r2SCAN predicts that Cu3SbTe4 (I-42m) has a density of states within about 0.4 eV of the Fermi level of 0.356 states/eV per atom.
optB88-vdW gives a neutral Mo-on-Hf antisite (MoHf) in HfMoSb (I4/mmm, tetragonal) (supercell size: 30 atoms) a density of states within about 0.4 eV of the Fermi level of 0.450 states/eV per atom.
PBEsol predicts that B2 ZrZn has a density of states within about 0.4 eV of the Fermi level of 0.513 states/eV per atom.
HSE12s predicts that Pt2NiCu2Al7 (Cm, monoclinic) has a density of states within about 0.4 eV of the Fermi level of 0.335 states/eV per atom.
HSE06 predicts that C substituting for Se in Zr3Se2 (I4/mmm) (6.25% C) has a density of states within about 0.4 eV of the Fermi level of 0.314 states/eV per atom.
PBEsol gives a neutral Zr-on-Ba antisite (ZrBa) in Ba2LaZrO6 (C2/m, monoclinic) (supercell size: 30 atoms) a density of states within about 0.4 eV of the Fermi level of 0.634 states/eV per atom.
r2SCAN gives Al substituting for Ge in Ti3Ir2Ge3 (P-62m) (1 in 9) a density of states within about 0.4 eV of the Fermi level of 0.582 states/eV per atom.
r2SCAN predicts that a neutral Ir-on-Pt antisite (IrPt) in IrPt3 (Pm-3m, cubic) (supercell size: 32 atoms) has a density of states within about 0.4 eV of the Fermi level of 1.337 states/eV per atom.
r2SCAN+D3(BJ) gives La replacing Lu (LaLu) in LuPo (Fm-3m, cubic) (substitution level 1/16) a density of states within about 0.4 eV of the Fermi level of 0.652 states/eV per atom.
HSE06 predicts that Nb replacing Ti (NbTi) in Ti2WAl (Fm-3m, cubic) (substitution level 1/16) has a density of states within about 0.4 eV of the Fermi level of 0.490 states/eV per atom.
PBEsol predicts that a neutral Zr-site vacancy (VZr) (next to 6 Al, 7 Au and 1 Ni) in Zr2NiAu3Al2 (P3m1, trigonal) (supercell size: 32 atoms) has a density of states within about 0.4 eV of the Fermi level of 0.473 states/eV per atom.
HSE06 predicts that Fe replacing Si (FeSi) in Mn5Si3-type Zr5Si3 (substitution level 1/12) has a density of states within about 0.4 eV of the Fermi level of 0.400 states/eV per atom, a spin polarisation near the Fermi level of 0.18 %, a net spin moment of the cell of 2.919 μB and a largest spin moment on one atom of 3.075 μB.
r2SCAN+D3(BJ) predicts that Zr2TiSe3Te3 (P3m1, trigonal) (remark: doubtful: the average over energy may be far from the value at the Fermi level itself, and can even change the other way) has a density of states within about 0.4 eV of the Fermi level of 0.264 states/eV per atom.
r2SCAN gives a neutral Mg vacancy in MgAu3Cu (C2/c) (30-atom cell) a density of states within about 0.4 eV of the Fermi level of 0.290 states/eV per atom.
r2SCAN predicts that a neutral Ti vacancy (8-fold site) in Ti3Bi (C2) (32-atom cell) has a density of states within about 0.4 eV of the Fermi level of 1.018 states/eV per atom.
PBEsol gives LaAs5 (P21/m) a density of states within about 0.4 eV of the Fermi level of 0.215 states/eV per atom.
r2SCAN predicts that La substituting for Y in Y2CuAs2 (P63/mmc) (1 in 12) has a density of states within about 0.4 eV of the Fermi level of 0.306 states/eV per atom.
PBEsol gives GeCr2VSe6 (R3) a density of states within about 0.4 eV of the Fermi level of 0.460 states/eV per atom, a spin polarisation near the Fermi level of 68.59 % and a largest spin moment on one atom of 2.802 μB.
r2SCAN gives In substituting for Sb in Hf5ZnSb3 (P63/mcm) (16.7% In) a density of states within about 0.4 eV of the Fermi level of 0.470 states/eV per atom.
optB88-vdW gives Zn replacing Ni (ZnNi) in LaZr2NiN4 (Cmcm, orthorhombic) (substitution level 1/4) a density of states within about 0.4 eV of the Fermi level of 0.337 states/eV per atom.
r2SCAN+D3(BJ) gives TaSnS4 (P21/m, monoclinic) a density of states within about 0.4 eV of the Fermi level of 0.250 states/eV per atom.
HSE06 gives a neutral In-site vacancy (VIn) (14-fold site) in SrAg4In8 (C2/m, monoclinic) (supercell size: 26 atoms) a density of states within about 0.4 eV of the Fermi level of 0.302 states/eV per atom.
r2SCAN+D3(BJ) gives Bi replacing Sn (BiSn) (site 1 of 2) in SnGe4 (Cm, monoclinic) (substitution level 1/6) a density of states within about 0.4 eV of the Fermi level of 0.160 states/eV per atom.
PBEsol gives SrMg2Y (P4/mmm, tetragonal) a density of states within about 0.4 eV of the Fermi level of 0.964 states/eV per atom.
LDA predicts that Sc replacing Zr (ScZr) (8-fold site) in Zr5NiSb3 (P63/mcm, hexagonal) (substitution level 1/20) has a density of states within about 0.4 eV of the Fermi level of 0.696 states/eV per atom.
r2SCAN predicts that PdCuAu3 (Cm, monoclinic) has a density of states within about 0.4 eV of the Fermi level of 0.309 states/eV per atom.
HISS gives a neutral Co-on-La antisite (CoLa) in MgLa2YCo (P4/mmm, tetragonal) (supercell size: 30 atoms) a density of states within about 0.4 eV of the Fermi level of 0.826 states/eV per atom, a spin polarisation near the Fermi level of 1.01 %, a net spin moment of the cell of 2.425 μB and a largest spin moment on one atom of 2.247 μB.
HSE06 predicts that BaPt4B4 (I4/m) has a density of states within about 0.4 eV of the Fermi level of 0.174 states/eV per atom.
HSE06 gives Sb replacing Ge (SbGe) in NbNiGe (I4/mmm, tetragonal) (substitution level 1/10) a density of states within about 0.4 eV of the Fermi level of 0.471 states/eV per atom.
PBEsol gives Ni5Si3 (P63/mcm) a density of states within about 0.4 eV of the Fermi level of 0.370 states/eV per atom.
PBEsol predicts that a neutral Zn-site vacancy (VZn) (next to 3 Al and 9 Zn) in Zn4Al3 (P63/m, hexagonal) (supercell size: 28 atoms) has a density of states within about 0.4 eV of the Fermi level of 0.349 states/eV per atom.
r2SCAN+SOC predicts that Ti replacing Nb (TiNb) (next to 3 C and 3 N) in Zr3Nb2CN4 (Cm, monoclinic) (substitution level 1/6) has a density of states within about 0.4 eV of the Fermi level of 0.341 states/eV per atom.